Calculated properties

* BaPuN2 (P63/mmc, no. 194): r2SCAN states at the Fermi level per eV per atom of its element (Ba 5d) 0.020, states at the Fermi level per eV per atom of its element (Pu 6d) 0.012, states at the Fermi level per eV per atom of its element (Pu 5f) 0.067, states at the Fermi level per eV per atom of its element (N 2p) 0.010